Simulation summary

PBEsol0 predicts that Mg2Pb3S5 (space group R-3m) (+1% uniaxial strain along [1-100]) has a V/N of 22.3 A^3/atom. r2SCAN predicts that TiRhPt (space group Imm2, no. 44) has a V/N of 14.9 A^3/atom. PET-OMAD-S (machine-learned potential) predicts that CaScPt2Al (space group I-4m2, no. 119) (remark: without LO-TO splitting) has a highest optical phonon frequency at Γ of 321 cm⁻¹. PBEsol predicts that Ti4RuAg (space group P4/mmm, no. 123) has a basal-plane ρλ of 13.64 10⁻¹⁶ Ω m², a ρ × λ parallel to the c axis of 34.37 10⁻¹⁶ Ω m², a VRH Poisson's ratio of 0.283, a longitudinal wave velocity of the polycrystalline aggregate of 5.913 km/s, a transverse sound velocity vt of the polycrystalline aggregate of 3.251 km/s and a θD from the mean sound velocity of 430.1 K.